Computed values

AuBrI<sub>2</sub>Rb<sub>4</sub> in P2/m, #10 by r2SCAN + spin-orbit coupling -> valence-band spin splitting Δ<sub>v</sub> 0.00 meV, k-linear spin-splitting coefficient of the valence band 0.00 eV Å, energy separation of the spin-split conduction bands 0.00 meV, coefficient α of the linear-in-k spin splitting in the conduction band 0.00 eV Å